{"formula": "monoclinic HfO₂", "sg": "No. 14", "case": "vacancy–aluminum defect pair (V_O–Al_Hf), on the O site with 3 Hf neighbours at a mean 2.08 Å, net spin 0 μB at charge +1 and 1 μB at charge 0", "xc": "HISS", "remark": "such values missed their lab check", "E_em^vert (e⁻ capture, initial q = +1) [eV]": 0.45, "Franck-Condon photoionization energy for electron release from charge 0 [eV]": 2.94}
{"formula": "α-cristobalite SiO2(101) with 4.9 single silanols per nm²", "case": "band of the symmetric N-C stretch of CH3 bonded to N (mixed with the rock of CH3 bonded to N; 3 modes per cell) at the reacting site after the step B-O-H* + Hf(NMe2)4 → B-O-Hf(NMe2)3* + HNMe2 (earlier: BCl3 binds at O-H and loses Cl as HCl, then H2O replaces the grafted group's Cl with OH, releasing HCl (twice)), 1.6 nm² cell", "xc": "r²SCAN+rVV10", "remark": "not checked against measurements; the product may have lower forms", "infrared band strength per cell for out-of-plane polarisation [km/mol]": 11}